Simulation summary

SnMnBr₄ [#12] by HSE06 → sizes of the largest moments within atomic spheres (Mn) 4.57 μB
SrCr10O15 [Cmce] by HSE06 → sizes of the largest moments within atomic spheres (Cr) 2.79 μB
IrAg₂O₄ [#12] by HSE06 → sizes of the largest moments within atomic spheres (Ir) 0.37 μB, sizes of the largest moments within atomic spheres (O) 0.13 μB
MoCs₃F₆ [#139] by HSE06 → sizes of the largest moments within atomic spheres (Mo) 1.72 μB
InAu₂FeO₆ [#15] by HSE06 → sizes of the largest moments within atomic spheres (Fe) 4.04 μB
PdMnCs₂Br₆ [#225] by HSE06 → sizes of the largest moments within atomic spheres (Mn) 4.41 μB, sizes of the largest moments within atomic spheres (Pd) 1.14 μB
Co₅LaSr₄O₁₅ [#5] by HSE06 → sizes of the largest moments within atomic spheres (Co) 2.70 μB, sizes of the largest moments within atomic spheres (O) 0.20 μB
In₂MnCsCl₅ [#140] by HSE06 → sizes of the largest moments within atomic spheres (Mn) 4.32 μB
FeZnP₂O₇ [#2] by HSE06 → sizes of the largest moments within atomic spheres (Fe) 3.37 μB
alpha-CrF₄ [#136] by HSE06 → sizes of the largest moments within atomic spheres (Cr) 1.56 μB
VCd₂Cl₆ [#148] by HSE06 → sizes of the largest moments within atomic spheres (V) 2.49 μB
MoIn₂SbO₈ [#65] by HSE06 → sizes of the largest moments within atomic spheres (Mo) 0.52 μB
Zn2TaMoO6 [P21/m] by HSE06 → sizes of the largest moments within atomic spheres (Mo) 1.70 μB
Ni2ScGeO6 [P1] by HSE06 → sizes of the largest moments within atomic spheres (Ni) 1.67 μB
Cu₂NdNaF₈ [#97] by HSE06 (remark: 4f moments left out) → sizes of the largest moments within atomic spheres (Cu) 0.81 μB
BiAg₃F₈ [#3] by HSE06 → sizes of the largest moments within atomic spheres (Ag) 0.57 μB, sizes of the largest moments within atomic spheres (F) 0.20 μB